compound & system & theory & remark & result \\
\hline
amorphous InGaZnO4 of low density (5.53 g/cm³) & Zn atom (bonded to 4 O at 1.91 to 1.97 Å), defect-free, quenched sample 1 & r2SCAN meta-GGA & such values missed their lab check; a learned potential made the glass & quadrupole coupling C_Q of ⁶⁷Zn 43.0 MHz; field-gradient asymmetry η 0.30 \\
amorphous SiO2 with 4.1 OH per nm² & reaction O-[C5H13O2Si]* + MoOCl4 → O-MoOCl3* + [C5H13O2Si]Cl at a full inhibitor layer of trimethoxy(propyl)silane (bound by Si(nPr)(OMe)3 + H* → SiC5H13O2* + CH4O; 2.8 per nm²), 1.45 nm² cell, gas at 10 Pa & transition-state theory on optB88-vdW//r2SCAN+rVV10 & not checked against measurements; one patch of a glass that a learned potential made; the slab has a lower form; with estimated vibrations & Arrhenius activation energy of the reaction from the adsorbed state (400 °C) 1.82 eV; log10 of the rate constant of the reaction from the adsorbed state in s⁻¹ (400 °C) -1.9; log10 of the reverse rate constant in s⁻¹ (400 °C) 3.8; log10 of the rate constant of desorption of the gaseous product in s⁻¹ (400 °C) 12.5; log10 of the reaction probability per collision (400 °C) -14.6 \\
dissociation of adsorbed Ru(OH) into Ru* and OH* on Ru(0001) & - & rev-vdW-DF2 & - & Ru-O distance in the transition state (breaking bond) 3.20 Å; magnitude of the transition state's imaginary frequency (rigid slab) 65 cm-1; net Bader charge on the adsorbate in the transition state -0.48 e; zero-point correction to the forward barrier 0.00 eV \\